With r²SCAN+rVV10, we obtain for an unsupported 8-cation-layer (011) slab cleaved from ferroelectric o-HfO2 (Pca21) (polar axis c, with 1 × (F⁻ added on the positive face and H⁺ added on the negative face) per 37 Å² cell) (remark: not checked against measurements) a mean cation Bader charge in cation layer 1 (counted from the polarization's positive face) of 2.63 e, a mean cation Bader charge in cation layer 2 (counted from the polarization's positive face) of 2.64 e, a mean cation Bader charge in cation layer 3 (counted from the polarization's positive face) of 2.66 e, a mean cation Bader charge in cation layer 4 (counted from the polarization's positive face) of 2.66 e, a mean cation Bader charge in cation layer 5 (counted from the polarization's positive face) of 2.66 e and a mean cation Bader charge in cation layer 6 (counted from the polarization's positive face) of 2.66 e.

With r²SCAN+rVV10, we obtain for an unsupported 3-cation-layer ZrO2 (101) slab cleaved from the tetragonal P42/nmc phase (indexed on a 3.6 × 3.6 × 5.2 Å cell, bare) (remark: not checked against measurements) a mean cation Bader charge in cation layer 1 (counted from the surface, mean of both faces) of 2.67 e and a mean cation Bader charge in cation layer 2 (counted from the surface, mean of both faces) of 2.70 e.

With r²SCAN+rVV10, we obtain for an unsupported 12-cation-layer (001) slab cleaved from ferroelectric o-Hf0.5Zr0.5O2 (Pca21) (polar axis c, Hf and Zr in alternate planes, bare, faces named by its polarization as cut) (remark: not checked against measurements; the film left that phase as it relaxed, and what it became depends on the search) a mean cation Bader charge in cation layer 1 (counted from the polarization's positive face) of 2.59 e, a mean cation Bader charge in cation layer 2 (counted from the polarization's positive face) of 2.64 e, a mean cation Bader charge in cation layer 3 (counted from the polarization's positive face) of 2.66 e, a mean cation Bader charge in cation layer 4 (counted from the polarization's positive face) of 2.66 e, a mean cation Bader charge in cation layer 5 (counted from the polarization's positive face) of 2.66 e and a mean cation Bader charge in cation layer 6 (counted from the polarization's positive face) of 2.67 e.